| Crystal | Symmetry | Theory | Remark | Formation energy per atom [eV atom⁻¹] |
|---|---|---|---|---|
| VRuPt2 | P4/mmm | WC | doubtful: it includes the strain energy of another functional's geometry | -0.37 |
| Fe5Pb | P-3m1 | DFT-PBEsol | - | 0.26 |
| Zr2AuCu | Cmmm | DFT-PBEsol | - | -0.30 |
| MgBePb2As4 | I-4 | DFT (r2SCAN) | - | -0.18 |
| FrAg3S2 | P-3m1 | TM | doubtful: it relaxed to a cell whose proportions differ from the given one's by over 8% | -0.37 |
| Sr2MgH6 | P-3m1 | OFR2 | - | -0.52 |
| Y2PtTe | R3m | r²SCAN+SOC | - | -1.43 |
| Rb2PdAs2 | Cmcm | DFT-PBEsol | - | -0.49 |